Simulation summary

r²SCAN with semicore states gives an O atom (bonded to 1 In and 3 Zn at 1.96 to 2.12 Å) (the lower in coupling of 2 such) in In-Zn-O in the amorphous phase (In:Zn at. ratio 2:1) (quenched structure 7, no defects) (remark: such values missed their lab check; a learned potential made the glass) a ¹⁷O quadrupolar coupling constant C_Q of -3.15 MHz.

DFT (r2SCAN) gives an O atom (bonded to 2 In and 2 Zn; 2.91 Å from the defect) at an O vacancy holding one H (charge +1; as H on metal; the missing O was bonded to 3 In and 1 Zn; nearest metals Zn at 1.8 Å, In at 2.2 Å, In at 2.3 Å, In at 2.8 Å and In at 2.9 Å) in In-Zn-O in the amorphous phase (In:Zn at. ratio 1:1) (remark: such values missed their lab check; a learned potential made the glass; the sign means little, as η is near 1) a ¹⁷O quadrupolar coupling constant C_Q of 3.30 MHz and a quadrupolar asymmetry parameter ηQ of 0.92.

HSE06 on r²SCAN geometries predicts that an O atom (bonded to 1 Ga and 3 Zn; 3.86 Å from the defect) at interstitial H (charge -1; as H on metal; nearest metals Zn at 1.6 Å, Zn at 1.8 Å, Ga at 2.5 Å, Zn at 3.1 Å and Zn at 3.3 Å) in amorphous indium gallium zinc oxide with an atomic ratio of In:Ga:Zn = 1:3:6 (remark: such values missed their lab check; a learned potential made the glass; usually not the lowest form at this charge) has a ¹⁷O quadrupolar coupling constant C_Q of -1.95 MHz.

HSE06 on r²SCAN geometries gives an O atom (bonded to 1 In and 2 Ga; 2.56 Å from the defect) at an O vacancy holding two H (charge 0; as two H on metals; the missing O was bonded to 4 In; nearest metals In at 2.2 Å, In at 2.2 Å, In at 2.3 Å, In at 2.4 Å and Ga at 3.7 Å) in In-Ga-O in the amorphous phase (In:Ga at. ratio 2:1) (remark: such values missed their lab check; a learned potential made the glass) a ¹⁷O quadrupolar coupling constant C_Q of 5.41 MHz.

r²SCAN with semicore states predicts that an O atom (bonded to 2 Ga and 2 Zn at 1.86 to 2.28 Å) in amorphous Ga-Zn oxide (Ga:Zn = 1:1) (defect-free, quenched sample 5) (remark: such values missed their lab check; a learned potential made the glass; the sign means little, as η is near 1) has a ¹⁷O quadrupolar coupling constant C_Q of 3.59 MHz.

LAK on r²SCAN geometries predicts that an O atom (bonded to 3 Ga at 1.86 to 1.92 Å) (the higher in coupling of 2 such) in amorphous Ga₂O₃ (quenched structure 7, no defects) (remark: such values missed their lab check; a learned potential made the glass) has a ¹⁷O quadrupolar coupling constant C_Q of 6.98 MHz.

LAK on r²SCAN geometries predicts that an O atom (bonded to 4 In at 2.07 to 2.38 Å) in In-Ga-O in the amorphous phase (In:Ga at. ratio 1:1) (quenched structure 5, no defects) (remark: such values missed their lab check; a learned potential made the glass) has a ¹⁷O quadrupolar coupling constant C_Q of -1.97 MHz.

r²SCAN with semicore states predicts that an O atom (bonded to 4 Zn at 1.91 to 2.05 Å) (the higher in coupling of 2 such) in Ga-Zn-O in the amorphous phase (Ga:Zn at. ratio 1:5) (quenched structure 6, no defects) (remark: such values missed their lab check; a learned potential made the glass) has a ¹⁷O quadrupolar coupling constant C_Q of 3.07 MHz.

HSE06 on r²SCAN geometries gives an O atom (bonded to 3 Ga; 3.75 Å from the defect) at an O vacancy holding two H (charge 0; as two H on metals; the missing O was bonded to 3 Ga; nearest metals Ga at 1.7 Å, Ga at 1.9 Å, Ga at 2.1 Å, Zn at 2.9 Å and Ga at 3.0 Å) in Ga-Zn-O in the amorphous phase (Ga:Zn at. ratio 5:1) (remark: such values missed their lab check; a learned potential made the glass) a ¹⁷O quadrupolar coupling constant C_Q of 5.39 MHz.

HSE06 on r²SCAN geometries gives an O atom (bonded to 1 In, 2 Ga and 1 Zn; 2.65 Å from the defect) at an O vacancy (charge 0; the missing O was bonded to 2 In and 2 Ga; nearest metals Ga at 1.8 Å, In at 1.9 Å, Ga at 2.4 Å, In at 2.6 Å and Ga at 3.4 Å) in low-density amorphous InGaZnO₄ (5.53 g/cm³) (remark: such values missed their lab check; a learned potential made the glass) a ¹⁷O quadrupolar coupling constant C_Q of 2.97 MHz.

LAK on r²SCAN geometries predicts that an O atom (bonded to 1 Ga and 2 Zn; 2.90 Å from the defect) at interstitial H (charge -1; as a hydroxyl; nearest metals Ga at 2.3 Å, Zn at 2.6 Å, Ga at 2.6 Å, In at 2.8 Å and In at 2.8 Å) in amorphous indium gallium zinc oxide with an atomic ratio of In:Ga:Zn = 2:1:3 (remark: such values missed their lab check; a learned potential made the glass; metals trap two of the electrons, and in HSE06 such forms are almost never as stable as charge +1; includes a lasting rearrangement of the glass) has a ¹⁷O quadrupolar coupling constant C_Q of 3.26 MHz.

HSE06 on r²SCAN geometries gives an O atom (bonded to 3 In; 2.04 Å from the defect) at interstitial H (charge +1; as a hydroxyl; nearest metals In at 2.5 Å, In at 2.5 Å, In at 2.8 Å, In at 3.0 Å and In at 3.3 Å) in amorphous indium gallium zinc oxide with an atomic ratio of In:Ga:Zn = 4:1:1 (remark: such values missed their lab check; a learned potential made the glass) a ¹⁷O quadrupolar coupling constant C_Q of 5.05 MHz.

LAK on r²SCAN geometries gives an O atom (bonded to 1 Ga and 3 Zn; 3.86 Å from the defect) at an O vacancy holding two H (charge +2; as one H on metal and a hydroxyl; the missing O was bonded to 1 In, 1 Ga and 2 Zn; nearest metals Ga at 1.9 Å, Zn at 2.0 Å, In at 2.6 Å, Ga at 3.3 Å and Zn at 3.5 Å) in amorphous indium gallium zinc oxide with an atomic ratio of In:Ga:Zn = 1:1:4 (remark: such values missed their lab check; a learned potential made the glass; the structure isn't a minimum in HSE06; the sign means little, as η is near 1) a ¹⁷O quadrupolar coupling constant C_Q of 1.36 MHz.

LAK on r²SCAN geometries gives an O atom (bonded to 1 In and 3 Zn; 3.59 Å from the defect) at an O vacancy holding one H (charge -1; as H on metal; the missing O was bonded to 4 Zn; nearest metals Zn at 1.7 Å, Zn at 1.7 Å, Zn at 1.9 Å, Zn at 2.3 Å and Zn at 3.2 Å) in In-Zn-O in the amorphous phase (In:Zn at. ratio 1:2) (remark: such values missed their lab check; a learned potential made the glass; it may ionize in a larger cell; metals trap two of the electrons, and in HSE06 such forms are almost never as stable as charge +1) a ¹⁷O quadrupolar coupling constant C_Q of 3.07 MHz.

DFT (r2SCAN) predicts that an O atom (bonded to 3 In and 1 Ga; 3.73 Å from the defect) at an O vacancy with one H 4.0 Å away (charge -1; as H on metal; the missing O was bonded to 2 In and 2 Zn; the metals nearest to the vacant site are Ga at 1.6 Å, In at 1.6 Å, Zn at 2.1 Å, Ga at 3.2 Å and Zn at 3.4 Å) in amorphous In-Ga-Zn oxide (In:Ga:Zn = 3:1:1) (remark: such values missed their lab check; a learned potential made the glass; it may ionize in a larger cell; metals trap two of the electrons, and in HSE06 such forms are almost never as stable as charge +1) has a ¹⁷O quadrupolar coupling constant C_Q of 3.40 MHz and a quadrupolar asymmetry parameter ηQ of 0.15.

HSE06 on r²SCAN geometries gives an O atom (bonded to 3 In and 1 Zn; to 3 In without the defect; 3.03 Å from the defect) at an O vacancy with one H 3.7 Å away (charge -1; as H on metal; the missing O was bonded to 1 In, 1 Ga and 2 Zn; the metals nearest to the vacant site are Zn at 1.6 Å, In at 2.0 Å, In at 2.2 Å, Zn at 2.3 Å and Ga at 3.0 Å) in amorphous indium gallium zinc oxide with an atomic ratio of In:Ga:Zn = 4:2:3 (remark: such values missed their lab check; a learned potential made the glass; it may ionize in a larger cell; metals trap two of the electrons, and in HSE06 such forms are almost never as stable as charge +1) a ¹⁷O quadrupolar coupling constant C_Q of 3.87 MHz.

HSE06 on r²SCAN geometries gives an O atom (bonded to 3 In; 3.09 Å from the defect) at interstitial H (charge -1; as H on metal; nearest metals Zn at 1.7 Å, In at 2.2 Å, In at 2.4 Å, Zn at 3.1 Å and In at 3.1 Å) in amorphous In-Zn oxide (In:Zn = 5:1) (remark: such values missed their lab check; a learned potential made the glass; usually not the lowest form at this charge; includes a lasting rearrangement of the glass) a ¹⁷O quadrupolar coupling constant C_Q of 4.91 MHz.

LAK on r²SCAN geometries predicts that an O atom (bonded to 2 In and 1 Ga; 3.62 Å from the defect) at interstitial H (charge -1; as a hydroxyl; nearest metals Ga at 2.4 Å, Ga at 2.5 Å, In at 3.1 Å, Ga at 3.3 Å and Ga at 3.3 Å) in amorphous In-Ga-Zn oxide (In:Ga:Zn = 1:2:1) (remark: such values missed their lab check; a learned potential made the glass; metals trap two of the electrons, and in HSE06 such forms are almost never as stable as charge +1; includes a lasting rearrangement of the glass) has a ¹⁷O quadrupolar coupling constant C_Q of 4.19 MHz.

HSE06 on r²SCAN geometries gives an O atom (bonded to 3 In; 2.89 Å from the defect) at interstitial H (charge -1; as H on metal; nearest metals In at 1.8 Å, In at 2.6 Å, In at 2.9 Å, In at 3.0 Å and In at 3.1 Å) in amorphous indium gallium zinc oxide with an atomic ratio of In:Ga:Zn = 10:1:1 (remark: such values missed their lab check; a learned potential made the glass; the structure isn't a minimum in HSE06; usually not the lowest form at this charge; the sign means little, as η is near 1) a ¹⁷O quadrupolar coupling constant C_Q of -5.56 MHz.

DFT (r2SCAN) predicts that an O atom (bonded to 1 In, 1 Ga and 1 Zn; 3.01 Å from the defect) at an O vacancy holding one H (charge -1; as H on metal; the missing O was bonded to 4 In; nearest metals In at 1.8 Å, In at 1.9 Å, In at 2.1 Å, In at 2.8 Å and Ga at 3.7 Å) in amorphous In-Ga-Zn oxide (In:Ga:Zn = 5:1:3) (remark: such values missed their lab check; a learned potential made the glass; it may ionize in a larger cell; metals trap two of the electrons, and in HSE06 such forms are almost never as stable as charge +1) has a ¹⁷O quadrupolar coupling constant C_Q of -5.23 MHz and a quadrupolar asymmetry parameter ηQ of 0.85.

LAK on r²SCAN geometries predicts that an O atom (bonded to 2 In and 2 Ga at 2.06 to 2.23 Å) in In-Ga-O in the amorphous phase (In:Ga at. ratio 1:2) (quenched structure 5, no defects) (remark: such values missed their lab check; a learned potential made the glass) has a ¹⁷O quadrupolar coupling constant C_Q of 2.35 MHz.

HSE06 on r²SCAN geometries gives an O atom (bonded to 3 In; 2.98 Å from the defect) at an O vacancy holding two H (charge +2; as one H on metal and a hydroxyl; the missing O was bonded to 2 In and 2 Ga; nearest metals Ga at 1.9 Å, Ga at 2.4 Å, In at 2.5 Å, In at 3.0 Å and In at 3.4 Å) in amorphous In-Ga-Zn oxide (In:Ga:Zn = 2:3:1) (remark: such values missed their lab check; a learned potential made the glass) a ¹⁷O quadrupolar coupling constant C_Q of 6.57 MHz.

HSE06 on r²SCAN geometries predicts that an O atom (bonded to 2 In and 2 Zn; 3.15 Å from the defect) at interstitial H (charge -1; as H on metal; nearest metals Zn at 1.6 Å, In at 1.9 Å, Zn at 2.2 Å, Zn at 3.1 Å and In at 3.2 Å) in In-Zn-O in the amorphous phase (In:Zn at. ratio 1:5) (remark: such values missed their lab check; a learned potential made the glass; usually not the lowest form at this charge; includes a lasting rearrangement of the glass) has a ¹⁷O quadrupolar coupling constant C_Q of -3.39 MHz.

HSE06 on r²SCAN geometries gives an O atom (bonded to 1 In and 2 Zn; 2.28 Å from the defect) at an O vacancy (charge +2; the missing O was bonded to 2 In and 2 Zn; nearest metals Zn at 2.3 Å, In at 2.3 Å, In at 2.4 Å, Zn at 2.9 Å and Zn at 3.2 Å) in amorphous indium gallium zinc oxide with an atomic ratio of In:Ga:Zn = 1:1:2 (remark: such values missed their lab check; a learned potential made the glass; includes a lasting rearrangement of the glass) a ¹⁷O quadrupolar coupling constant C_Q of 3.43 MHz.